Computed values

We ran rev-vdW-DF2 on Te-site Sb (Sb$_{Te}$) (next to 3 Mo) in hexagonal MoNbTe$_4$ (P$\bar{6}$m2) (under +2.4% of biaxial strain in the (0001) plane, 6.25% Sb) (remark: doubtful: the cells may differ in a second way, such as a distortion that only some of them made, so their differences needn't come from the stated change) and found that its density of states within about 0.4 eV of the Fermi level is 0.516 states/eV per atom.
When Fe-site Ga (Ga$_{Fe}$) in hexagonal Al$_9$Fe$_2$Ba (P6/mmm) (1 in 4) is calculated with DFT-LDA, the density of states within about 0.4 eV of the Fermi level is 0.308 states/eV per atom.
When a neutral Al-on-Ta antisite in Ti2TaAl5 (P4/mmm) (32-atom cell) is calculated with DFT (PBEsol), the density of states within about 0.4 eV of the Fermi level is 0.524 states/eV per atom.
We ran DFT-LDA on Ta substituting for V in a sheet of VTeSe (25% Ta) and found that its density of states within about 0.4 eV of the Fermi level is 0.728 states/eV per atom, its spin polarisation near the Fermi level is -6.22 %, its net spin moment of the cell is 2.742 μB and its largest spin moment on one atom is 0.692 μB.
When bcc In is calculated with MS2 (remark: doubtful), the density of states within about 0.4 eV of the Fermi level is 0.487 states/eV per atom.
We ran RPBE on HfNbO4 (#115) (remark: doubtful) and found that its density of states within about 0.4 eV of the Fermi level is 0.524 states/eV per atom.
We ran DFT (PBEsol) on a neutral Si vacancy (site 2 of 3) in Si5C (I-4m2) (54-atom cell) and found that its density of states within about 0.4 eV of the Fermi level is 0.124 states/eV per atom.
When C-site N (N$_{C}$) in trigonal Sn$_2$CSi (P3m1) (11.1% N) is calculated with DFT (PBE), the density of states within about 0.4 eV of the Fermi level is 0.215 states/eV per atom.
We ran DFT (PBE) on O substituting for N (next to 5 Nb and 1 Ti) in TiNb2CN2 (I4mm) (25% O) and found that its density of states within about 0.4 eV of the Fermi level is 0.416 states/eV per atom.
We ran optB88-vdW on O-site F (F$_{O}$) (6-fold site) in trigonal Ti$_2$NaO$_3$ (P$\bar{3}$m1) (8.33% F) and found that its density of states within about 0.4 eV of the Fermi level is 0.426 states/eV per atom.
We ran DFT (PBEsol) on a neutral N vacancy in WMoN2 (P63/mmc) (32-atom cell) and found that its density of states within about 0.4 eV of the Fermi level is 0.400 states/eV per atom.
When a neutral vacant Nb site (Va$_{Nb}$) (3-fold site) in rhombohedral VNb$_2$TaC$_3$ (R3m) (28-atom cell) is calculated with DFT (PBE), the density of states within about 0.4 eV of the Fermi level is 0.485 states/eV per atom.
When orthorhombic Al$_{12}$Mo$_2$NbTa (Pmmm) is calculated with r2SCAN meta-GGA, the density of states within about 0.4 eV of the Fermi level is 0.371 states/eV per atom.
When cubic TiHf$_3$N$_4$ (Pm$\bar{3}$m) is calculated with r2SCAN meta-GGA, the density of states within about 0.4 eV of the Fermi level is 0.358 states/eV per atom.
When monoclinic NbTi$_2$N$_3$ (C2/m) is calculated with DFT (PBE), the density of states within about 0.4 eV of the Fermi level is 0.447 states/eV per atom.
When a neutral Zr vacancy (site 1 of 2) in Zr3Ti2C5 (C2/m) (30-atom cell) is calculated with DFT (PBE), the density of states within about 0.4 eV of the Fermi level is 0.292 states/eV per atom.
When In-site Cd (Cd$_{In}$) in phi-In$_2$Ag (6.25% Cd) is calculated with r2SCAN meta-GGA, the density of states within about 0.4 eV of the Fermi level is 0.353 states/eV per atom.
We ran DFT (PBEsol) on Si-site Al (Al$_{Si}$) (next to 5 Si and 5 W) in orthorhombic W$_2$GeSi$_3$ (Aem2) (16.7% Al) and found that its density of states within about 0.4 eV of the Fermi level is 0.234 states/eV per atom.
We ran WC on Sn-site In (In$_{Sn}$) (site 1 of 2) in triclinic Sn$_2$Si$_4$CGe$_5$ (P1) (1 in 4) and found that its density of states within about 0.4 eV of the Fermi level is 0.150 states/eV per atom.
When orthorhombic Ni$_2$Pt$_4$Si$_3$ (Amm2) is calculated with r2SCAN meta-GGA, the density of states within about 0.4 eV of the Fermi level is 0.222 states/eV per atom.
When C-site S (S$_{C}$) (next to 6 Zr) in rhombohedral NbZr$_3$C$_4$ (R$\bar{3}$m) (1 in 16) is calculated with r2SCAN meta-GGA, the density of states within about 0.4 eV of the Fermi level is 0.229 states/eV per atom.
We ran DFT (PBE) on La-site K (K$_{La}$) in CaCu5-type Ni$_5$La (25% K) and found that its density of states within about 0.4 eV of the Fermi level is 1.190 states/eV per atom, its spin polarisation near the Fermi level is -27.51 %, its net spin moment of the cell is 5.024 μB and its largest spin moment on one atom is 0.328 μB.
We ran DFT (PBE) on hexagonal ZnCu$_3$ (P$\bar{6}$m2) and found that its density of states within about 0.4 eV of the Fermi level is 0.296 states/eV per atom.
We ran DFT (PBEsol) on P-site C (C$_{P}$) (site 1 of 2) in cubic Ni$_{16}$Mn$_6$P$_7$ (Fm$\bar{3}$m) (1 in 7) and found that its density of states within about 0.4 eV of the Fermi level is 0.561 states/eV per atom, its spin polarisation near the Fermi level is -9.14 %, its net spin moment of the cell is 22.92 μB and its largest spin moment on one atom is 3.370 μB.
We ran PBE+D3(BJ) on rhombohedral AlAgOSe (R3m) (remark: doubtful) and found that its density of states within about 0.4 eV of the Fermi level is 0.230 states/eV per atom.
We ran AM05 on Si-site Ga (Ga$_{Si}$) (9-fold site) in hexagonal ReHfSi (P$\bar{6}$2m) (16.7% Ga) and found that its density of states within about 0.4 eV of the Fermi level is 0.409 states/eV per atom.
We ran DFT (PBEsol) on tetragonal Ni$_5$Pt$_2$Fe (P4/mmm) and found that its density of states within about 0.4 eV of the Fermi level is 1.261 states/eV per atom, its spin polarisation near the Fermi level is -41.44 % and its largest spin moment on one atom is 2.890 μB.
We ran DFT (PBE) on a neutral Pd vacancy in PdSe2 (Pa-3) (24-atom cell) and found that its density of states within about 0.4 eV of the Fermi level is 0.565 states/eV per atom.
We ran DFT (PBE) on Al substituting for Pb in PbCdTe2 (R-3m) (25% Al) and found that its density of states within about 0.4 eV of the Fermi level is 0.187 states/eV per atom.
We ran vdW-DF-cx on PdPt3Ge2Si2 (Pm) and found that its density of states within about 0.4 eV of the Fermi level is 0.255 states/eV per atom.
When As-site Sb (Sb$_{As}$) in ThCr2Si2-type Ru$_2$BaAs$_2$ (1 in 10) is calculated with r2SCAN meta-GGA, the density of states within about 0.4 eV of the Fermi level is 0.373 states/eV per atom.
When In-site Pb (Pb$_{In}$) in hexagonal Al$_3$InC$_3$ (P$\bar{6}$m2) (1 in 4) is calculated with DFT-LDA, the density of states within about 0.4 eV of the Fermi level is 0.273 states/eV per atom.